Calculated properties

Within r²SCAN, a two-dimensional structure of Sb₂Te₃ (R-3m, no. 166) (2 ML) is found to have a conduction band minimum below the vacuum level of 4.16 eV.
The (010) surface of PbSO3 (P21/m) (5.3 Å film) was studied in r2SCAN+rVV10, where its conduction band minimum below the vacuum level equals 2.65 eV.
Within PBE+D3(BJ), a sheet of NbSeSBr2 (C2/m) (1 layer) is found to have a conduction band minimum below the vacuum level of 4.37 eV.
A two-dimensional structure of orthorhombic TlI (layer number N = 1) was studied in LDA, where its conduction band minimum below the vacuum level equals 2.53 eV. In the lab, TlI (Cmcm) shows an electron affinity of 3 eV.
The (110) surface of CuAlTe2 (I-42d) (4.2 Å film) was studied in PBE+D4, where its conduction band minimum below the vacuum level equals 3.66 eV.
IrPdSi₂(100) surface (Pmn2₁, no. 31) (7.0-Å-thick slab) was studied in LDA, where its conduction band minimum below the vacuum level equals 4.80 eV.
A two-dimensional structure of BN (P-6m2, no. 187) (2 ML) was studied in PBE (remark: doubtful), where its conduction band minimum below the vacuum level equals 1.40 eV. As measured, BN (cubic, F-43m) has an electron affinity of -0.3 eV.
Within PBEsol, Si₂GeC(010) surface (Cm, no. 8) (6.9-Å-thick slab) is found to have a conduction band minimum below the vacuum level of 4.40 eV.
Within r2SCAN+D3(BJ), a two-dimensional structure of HfSSe (C2/m, no. 12) (layer number N = 1) is found to have a conduction band minimum below the vacuum level of 5.09 eV.
GaAl₂Sb₃(11-20) surface (P3m1, no. 156) (4.3-Å-thick slab) was studied in PBEsol, where its conduction band minimum below the vacuum level equals 3.77 eV.
Within LDA, B₂AsSb(11-20) surface (R3m, no. 160) (7.1-Å-thick slab) is found to have a conduction band minimum below the vacuum level of 4.83 eV.
Within WC, the (100) surface of In4GaSb5 (Imm2) (9.1 Å film) is found to have a conduction band minimum below the vacuum level of 3.73 eV.
Within PBE, the (110) surface of zinc-blende GaAs (F-43m) (8.2 Å film) is found to have a conduction band minimum below the vacuum level of 3.88 eV. In the lab, it shows an electron affinity of 4.07 eV (single crystal, (110) face, photoelectric threshold minus gap).
A two-dimensional structure of PbBr₂ (P6₃mc, no. 186) (3 ML) was studied in r2SCAN+rVV10 (remark: doubtful), where its conduction band minimum below the vacuum level equals 4.14 eV.
Within TPSS, the (10-10) surface of wurtzite AlN (P63mc) (10.8 Å film) is found to have a conduction band minimum below the vacuum level of 2.82 eV. When AlN (P63mc) is measured, the electron affinity is 1.9 eV.
rock-salt CsBr(001) surface (Fm-3m, no. 225) (10.8-Å-thick slab) was studied in LDA, where its conduction band minimum below the vacuum level equals 1.17 eV.